DFT results

Task: estimate the r²SCAN+rVV10 result for the In26WLiP26 (110) surface (F-43m).
Answer: surface energy σ 0.82 J/m^2

Q: What does r2SCAN give for the (100) surface of Ir15Ga16 (Cmmm)?
A: The surface energy σ is 1.32 J/m^2.

Q: What does r2SCAN give for the (0001) surface of GaAl3O6 (R3)?
A: The surface energy σ is 1.57 J/m^2.

Task: estimate the r2SCAN result for the Y2CaO4 (310) surface (Fd-3m).
Answer: surface energy σ 1.35 J/m^2

Task: estimate the r2SCAN result for the (101) surface of TiCdAl2As4 (I-4) (remark: may be polar).
Answer: surface energy σ 0.92 J/m^2

Task: estimate the r2SCAN result for the Al2RuMg (311) surface (Fm-3m).
Answer: surface energy σ 1.16 J/m^2

Task: estimate the r2SCAN result for the (001) surface of CoAsP (P21/c) (no spin).
Answer: surface energy σ 1.32 J/m^2

Task: estimate the r²SCAN+rVV10 result for the MnLa2N3 (101) surface (Immm) (remark: may be polar).
Answer: surface energy σ 1.37 J/m^2

Task: estimate the r²SCAN+rVV10 result for the CdMg2F6 (110) surface (Pbcn).
Answer: surface energy σ 0.87 J/m^2

Task: estimate the r2SCAN result for the SnIr2Nb3O (100) surface (Fd-3m).
Answer: surface energy σ 1.92 J/m^2

Q: What does r²SCAN+rVV10 give for the (110) surface of LiPtPb (F-43m)?
A: The surface energy σ is 0.87 J/m^2.

Task: estimate the r2SCAN result for the Gd4Si2O7S3 (001) surface (I41/amd) (remark: may be polar).
Answer: surface energy σ 1.20 J/m^2

Q: What does r2SCAN give for the HfTh2Sc15Ca6O32 (201) surface (Pm)?
A: The surface energy σ is 1.17 J/m^2.

Task: estimate the r²SCAN+rVV10 result for the MnGeSb2 (101) surface (I-42d) (remark: perhaps lowered by a distortion).
Answer: surface energy σ 0.72 J/m^2

Q: What does r2SCAN give for the ZnRu (0001) surface (R-3m)?
A: The surface energy σ is 0.80 J/m^2.

Q: What does r²SCAN+rVV10 give for the (10-1) surface of (CO2)2(SO3) (C2)?
A: The surface energy σ is 0.15 J/m^2.

Task: estimate the r2SCAN result for the MoO3 (001) surface (I-42d).
Answer: surface energy σ 0.42 J/m^2

Task: estimate the r2SCAN result for the Al2NiFe (111) surface (Fm-3m).
Answer: surface energy σ 2.16 J/m^2

Task: estimate the r²SCAN+rVV10 result for the Ge2TeSe (001) surface (Pmc21).
Answer: surface energy σ 0.24 J/m^2

Task: estimate the r2SCAN result for the InCu5Si2Se8 (001) surface (P1).
Answer: surface energy σ 0.37 J/m^2

Q: What does r2SCAN give for the Ni2W3N (210) surface (P4132) (no spin)?
A: The surface energy σ is 2.99 J/m^2.

Task: estimate the r²SCAN+D4 result for the (10-1) facet of (C16H17ONTe)(C16H17O2N) (P1).
Answer: surface energy σ 0.10 J/m^2

Task: estimate the r²SCAN+rVV10 result for the In2SbAs (100) surface (P212121).
Answer: surface energy σ 0.45 J/m^2

Q: What does r2SCAN give for the Si7O4N2 (101) surface (P21) (remark: may be polar)?
A: The surface energy σ is 1.70 J/m^2.